Sc8As3Te4S (R-3m) was studied in r2SCAN meta-GGA, where its electronic density of states at the Fermi level N(E_F) equals 0.44 per eV per atom.